First-principles data

orthorhombic barium indate, Tl incorporated on the In sublattice (4-fold site), 1 of 8 replaced
functional: DFT-PBEsol
energy of substitution: 2.00 eV

GeS (germanium monosulfide) in Amm2, orthorhombic, Sn incorporated on the Ge sublattice (4-fold site), 1 of 12 replaced
functional: DFT-HSE06
remark: doubtful: it includes the strain energy of another functional's geometry
energy of substitution: -0.40 eV